crystal  space group  case  theory  result
Hf3CN2  P-3m1  -  rSCAN  DOS near EF (about ±0.2 eV) 0.257 states/eV per atom
SrPdBr6  R-3  -  PET-MAD-S 1.6+D3(BJ) (machine-learned potential)  Hill-averaged shear modulus GH 9.79 GPa; VRH Young's modulus 26.38 GPa; stiffness matrix element C11 44.36 GPa; stiffness matrix element C12 19.75 GPa; stiffness matrix element C13 22.02 GPa; stiffness matrix element C33 43.13 GPa
CsNaLiTaS4  I-4  P = 1 GPa  r²SCAN  calculated band-gap energy 2.9 eV
Cd3SeSTe  C2221  -  BEEF-vdW  orientationally averaged effective hole mass (harmonic average) 0.169 m0; formation energy referenced to the I-4m2 phases of Cd3Se2Te and Cd3S2Te 0.740 meV/atom
MgZr3Pt2PdAl2  Amm2  -  HSEsol  atomic volume 18 A^3/atom
Ti2SiO6  C2  -  rigid-ion Morse (force field)  atomic volume 17 A^3/atom
anatase (TiO2)  -  uniaxial strain ∥ [100]: +0.75%  Buckingham (force field)  energy difference ΔE with respect to the unstrained lattice 0.777 meV/atom; uniaxial stress (tension positive) 2.884 GPa
Lu3NbN4  Cmmm  -  SevenNet-0 (machine-learned potential)  atomic volume 13 A^3/atom
ordered Mg0.2Cd0.8O  I4/m  -  SevenNet-0 (machine-learned potential)  lowest zone-centre optic mode frequency (negative when imaginary) 65.10 cm-1
YTiWIr2  I-4m2  -  PBEsol+SOC  DOS near EF (about ±0.2 eV) 0.690 states/eV per atom
Li3PO4  P-3m1  -  rVV10  stiffness matrix element C33 113.4 GPa; stiffness matrix element C44 46.85 GPa; polycrystalline Poisson's ratio ν (Hill average) 0.288; isotropic aggregate VP 7.123 km/s; polycrystalline transverse sound velocity 3.889 km/s; Debye temperature derived from elastic moduli 597.8 K
NaInS2  P-3m1  -  evGW0@r2SCAN  calculated lowest direct bandgap 3.536 eV